Within HSE06 on r2SCAN geometries, a Zn atom (bonded to 4 O; 3.28 Å from the defect) at an O vacancy with one H 2.3 Å away (charge -1; as H on metal; the missing O was bonded to 2 Ga and 1 Zn; the metals nearest to the vacant site are Ga at 1.6 Å, Ga at 1.8 Å, Zn at 2.5 Å, Zn at 2.9 Å and Zn at 3.3 Å) in amorphous ternary oxide containing gallium and zinc in a mole ratio of 1 to 5 (remark: such values missed their lab check; a learned potential made the glass; metals trap two of the electrons, and in HSE06 such forms are almost never as stable as charge +1) is found to have a QCC C_Q for Zn-67 of 23.9 MHz. a single O2 molecule on suspended graphene with a two-atom vacancy surrounded by 4 O dopants substituting the rim carbons was studied in RPBE-D3(0) on r2SCAN+rVV10 geometries (remark: r2SCAN+rVV10 missed its lab check on the few such cases measured; partly strain, at r2SCAN+rVV10's lattice constant), where its permeation TS energy (gas-phase reference) equals 4.10 eV and its energy difference between the permeation transition state and the physisorbed state equals 4.23 eV. F on O's site next to F on O's site in MgO (space group Fm-3m) (charge +1, spin 1/2, about D2h symmetry, nucleus: O with 6 Mg at 2.10 Å, 4.77 Å from the atom with the most spin, mean of 2 alike) was studied in r2SCAN on HSE06 geometries (remark: this charge is never the stable one), where its e²qQ/h for ¹⁷O equals -0.39 MHz and its atomic spin population (Voronoi partitioning) equals 0.004 electrons. Within r²SCAN, an O atom (bonded to 1 In, 1 Ga and 1 Zn; 3.17 Å from the defect) at an O vacancy holding two H (charge 0; as two H on metals; the missing O was bonded to 2 In and 1 Ga; nearest metals In at 1.8 Å, Ga at 2.0 Å, In at 2.9 Å, Zn at 3.1 Å and In at 3.3 Å) in In-Ga-Zn oxide (amorphous, 3:1:1 metal atomic ratio) (remark: such values missed their lab check; a learned potential made the glass; includes a lasting rearrangement of the glass) is found to have a ¹⁷O quadrupole coupling C_Q (eQV_zz/h) of 4.89 MHz and a ηQ of 0.74. Within PBEsol ΔSCF on r2SCAN+rVV10 geometries, a surface Zn atom (bonded to 4 O; 1.3 Å below the adsorbate-free surface's top heavy atom; one of 3 alike) beside intact adsorbed Hf(NMe2)4 on hydroxylated wurtzite ZnO(0001), with 5.6 bridging OH per nm² (coverage 0.92 per nm²) (remark: its lab check passed, but had no case like this; the slab has an unscreened polarization field; the slab's own field lowers the top's lines by roughly 0.2 eV against the substrate's; its calibration, in a metal, may not carry over; a bond of the surface opens; less sure, as electrons probably drifted into a level that the hole pulls down) is found to have a Zn 2p3/2 core ionization energy (relative to the vacuum level of the surface with no adsorbate, calibrated using one experimental peak) of 1024.49 eV. Within r²SCAN, a dangling bond on an As atom back-bonded to one As, one Ga and one In, near the interface between Al2O3 and In0.5Ga0.5As(001) terminated by As (1.4 Å into the In0.5Ga0.5As from interface 2, the lower As-terminated (001) face of In0.5Ga0.5As against Al2O3, total charge 0, reaction: among the atoms of As• + H2S, a step that forms As-S) (remark: one path at one site in one model; a more direct path may be much lower; a doubtful saddle; no saddle lies above both ends; not checked against measurements) is found to have an ETS − EFS of 0.32 eV. Within r2SCAN+rVV10, the band of the C-C stretch of CH2 bonded to C and Ru (mixed with the C-C stretch of CH3 bonded to C; one mode per cell) at the reacting site after the step Ru(dmbd)(CO)3 → Ru(dmbd)(CO)2* + CO* (dmbd = 2,3-dimethylbutadiene) on bare W(110) surface (cell area 1.1 nm²) (remark: not checked against measurements; the product may have lower forms) is found to have an absolute IR intensity A per cell (E-field perpendicular to the surface) of 0.6 km/mol. Within r²SCAN, bulk InP (F-43m) in which 1.56% of the indium sites are occupied by calcium (impurity density 3.1×10²⁰ cm⁻³) (periodically arranged neutral impurities, cell dimensions from r2SCAN+rVV10 for the undoped crystal, no spin-orbit interaction) (remark: not checked against measurements) is found to have an EF depth below EV (undoped host in the RBA, same hole density p) of 0.112 eV and a Fermi-level density of states N(EF) for the same number of holes in rigid host bands of 4.2e+21 per eV per cm³. near-interface O vacancy in GeO2/Ge(001) (site in the amorphous GeO2 film, 0.9 Å off interface 2, CN = 2 (Ge)) was studied in HSE06 (remark: one site in one model; one charge is only metastable; this method missed its lab check; includes rebonding), where its mass-weighted distortion ΔQ (0/-2) equals 19.2 amu^½ Å. The Ga-S pair (Ga_{As}–S_{As}) in zinc-blende GaAs (charge +1, spin 1, about Cs symmetry, nucleus: As with 4 Ga at 2.45 to 2.49 Å, 3.94 Å from the atom with the most spin, mean of 2 alike) was studied in PBEsol on HSE06 geometries (remark: the ground state is unsure; the isotropic part lacks core polarization; in a test radical the isotropic part was over 25% off the all-electron value), where its A_iso(⁷⁵As) equals 18.2 MHz and its ⁷⁵As anisotropic hyperfine constant b (A∥ = a + 2b) equals 11.1 MHz. The etch step *YF2 + HF(g) → *YF2-F + H (on 1 O) (HF splitting its H-F bond) on bixbyite Y2O3(111) with a fluorinated surface holding 9.3 F per nm² (Y site with starting neighbours O 2.20, O 2.22, O 2.28, O 2.33, F 2.29, F 2.38 Å, cell area 1.94 nm²) was studied in r2SCAN+rVV10 (remark: not checked against measurements; the surface has many forms, and lower ones may exist), where its pre-reaction adsorption energy (negative = favorable) equals -0.90 eV and its ΔE_rxn from isolated reactants to product equals -1.62 eV. The reaction W-O + H2S → W-SH + H-O of one molecule with one W-O bond in amorphous WO3 (at one 2.02 Å bond picked as typical, with the attacked W bonded to 5 O, and the leaving O to 2 W at an angle of 170° to the bond) was studied in PBE0-D3(BJ) on r2SCAN+rVV10 geometries (remark: not checked against measurements; a learned potential made the glass; other bonds change too; its cells are open ones, with large voids; the search is unsure in glasses with a metal), where its energy of the pre-reaction complex relative to the gas-phase molecule and the bare glass equals -0.69 eV. Within HSE06, the Y-O pair (Y_{Al}–O_{i}) in α-Al2O3 (charge +1, spin 1/2, about C1 symmetry, nucleus: O with 1 O at 1.32 Å, 1 Al at 1.79 Å and 1 Y at 2.45 Å, part of the defect and with the most spin) is found to have an integrated p spin density inside the atomic PAW sphere of 0.444 electrons. Within TASK on r2SCAN geometries, the P6₃mc phase of ZnO with 1.39% of its zinc atoms replaced by cadmium (5.9×10²⁰ cm⁻³) (periodic dopants in the neutral charge state, lattice vectors of the r2SCAN-relaxed undoped host, spin-orbit effects omitted) (remark: not checked against measurements) is found to have a doped-to-undoped conduction band velocity ratio at the filling level for one electron per dopant, corrected for supercell band folding of 1, an unfolded CB spectral weight at EF assuming 1 e⁻ per dopant of 99 %, a relative Cd weight in conduction-band states at the one-electron-per-dopant filling level of 2.0 % and a wavefunction weight of the undoped conduction band on the replaced atom, at the nominal Fermi level for one electron per impurity atom of 0.7 %. an m-ZrO2 (-111) slab in vacuum (P21/c, 6 cation layers) (with 2 H2O taken up on each face, doped with 1 Al for Zr and 1 interstitial H per 44 Å² cell, dopants in the second cation layer) was studied in one-shot HSE06 on r2SCAN+rVV10 orbitals and geometries (remark: the same calculation in r2SCAN+rVV10 missed its lab check), where its dopant segregation energy referenced to the central layers of the film (negative values favour segregation) equals -0.064 eV per Al. the aqueous cleavage of the Ge-Ge bond of GeH2(OH)-GeH3 (a cluster model of germanium) by water (helped by NH3) (3 further explicit waters, etchant at 1 mol/L, associative path) was studied in ωB97M-V/C-PCM//B3LYP-D4 (remark: this method missed its lab check), where its G_rel of the reactant complex (RC) at 25 °C, with the infinitely separated reactants set to zero equals 27.1 kJ mol⁻¹, its free-energy difference at 25 °C (first intermediate, an adduct, minus separated reactants) equals 55.6 kJ mol⁻¹, its Gibbs energy change from the separated reactants to transition state 2 (Ge–Ge bond scission) at 25 °C equals 101.8 kJ mol⁻¹, its G(INT2) − G(separated reactants) at 25 °C (bond broken, new group on the center) equals 87.9 kJ mol⁻¹, its G(TS3, H transfer) − G(isolated reactants) at 25 °C equals 114.6 kJ mol⁻¹ and its product-complex free energy at 25 °C, referenced to the free reactants equals 15.0 kJ mol⁻¹.